Simulation summary

[phonons alone in r²SCAN, at 300 K] Zr2GaSb3 [P-4m2, #115]: electronic mean free path ℓ at T = 300 K = 8.2 nm